Computed values

AgSbGa$_2$S$_5$, 2D sheet / r2SCAN (remark: doubtful) / work function 3.81 eV
Nb2AuC (R3m), (11-20) surface, 7.8 Å film / BLYP / work function 3.13 eV